DFT results

When a neutral nitrogen interstitial defect (N_{i}) in 1T-TiS2 (P-3m1) ((0001) biaxial strain ε = +1%, 27-atom cell, Ti-rich limit) is calculated with LDA (remark: doubtful: it includes the strain energy of another functional's geometry), the defect formation energy is 0.76 eV.
We ran PBE+D3(BJ) on a two-dimensional crystal of ordered InSe0.5S0.5 (R3m) (3-layer) and found that its mean distance to the nearest neighbour is 2.598 Å, its height between the outermost atoms is 21.62 Å and its mean spacing of the layers is 8.172 Å.